Calculated properties

SrSi₄O₉ (P321), (01-11) facet | r²SCAN (remark: may be polar) | surface energy 1.4 J/m²
Cs₃TiS₃ (P-1), (0 1 -1) facet | r²SCAN | surface energy 0.2 J/m²
ordered MgSe₀.₅S₀.₅ (Pnma), (0 1 0) facet | r²SCAN | surface energy 0.6 J/m²
Ni(NO3)2 (P-1), (01-1) surface | r2SCAN+U+rVV10 | surface energy 0.1 J/m²
MgMnAl₂ (P4/nmm), (0 0 1) facet | r²SCAN | surface energy 0.8 J/m²
Cu₁₁Au₇Si₂ (C2), (1 1 -1) facet | r²SCAN | surface energy 1.2 J/m²
Rb₂CdSn₂S₄ (Iba2), (1 0 0) facet | r²SCAN | surface energy 0.2 J/m²
actinium(III) oxide (P2₁/m), (0 1 3) facet | r2SCAN+rVV10 | surface energy 0.9 J/m²
K₃Gd₃O₅NH (C2/m), (0 0 1) facet | r²SCAN (remark: may be polar) | surface energy 0.7 J/m²
La₂Te₃O₁₂ (C2/c), (1 0 0) facet | r²SCAN (remark: perhaps lowered by a distortion) | surface energy 0.7 J/m²
HgGa2O4 (Fd-3m), (210) surface | r²SCAN (remark: may be polar) | surface energy 1.1 J/m²
CsGaSe2-mC64 (C2/c), (10-1) surface | r²SCAN | surface energy 0.3 J/m²
Sc5Te8 (C2/m), (20-1) surface | r2SCAN+rVV10 | surface energy 0.6 J/m²
O1-nickel(IV) oxide, (0001) facet, spin-unpolarized | r2SCAN+U+rVV10 | surface energy 0.2 J/m²
face-centered cubic thallium metal, (1 0 0) facet | r²SCAN | surface energy 0.4 J/m² [experiment: Tl (phase not stated): mean surface energy = 0.56 J/m² (553 K)]
Ag₄PbHgZn₄(AsO₄)₆ (C2), (1 0 0) facet | r²SCAN | surface energy 0.8 J/m²
Ca2MgCdS4 (P2/m), (111) surface | r2SCAN+rVV10 | surface energy 0.6 J/m²
stannous tungstate (Pnma), (0 0 1) facet | r²SCAN | surface energy 0.1 J/m²
LiNiSn (P63/mmc), (10-13) surface, no spin | r²SCAN (remark: perhaps lowered by a distortion) | surface energy 0.9 J/m²
RbAlO2 (Fd-3m), (111) surface | r²SCAN | surface energy 1.1 J/m²
Li2Zn5TiS8 (P-4), (101) surface | r²SCAN (remark: may be polar) | surface energy 0.6 J/m²
Co₆Ir₂Ga₇Al₂ (P-3m1), (0001) facet, spin-unpolarized | GGA-PBEsol | surface energy 1.2 J/m²
vanadia (P4mm), (2 1 0) facet | r²SCAN | surface energy 0.7 J/m²
BaCo₂P₄ (I4/mmm), (2 1 1) facet | r²SCAN | surface energy 0.8 J/m²